Crystal  Space group  experiment  Functional  Second-order elastic constant C33 [GPa]  Second-order elastic constant C44 [GPa]  Second-order elastic constant C66 [GPa]
wurtzite GaN  -  C33 = 398 GPa (wurtzite), C44 = 105 GPa (298 K), C66 = 118 GPa (wurtzite, single crystal, GaN substrate)  optB86b-vdW  367  89.3  106
CuH  P63mc  -  r2SCAN+rVV10  173  37.7  36.6
1T-VSe2  P-3m1  -  vdW-DF2  31.4  7.5  23.2
CoSb3 skutterudite  -  -  rev-vdW-DF2  188  50.2  50.2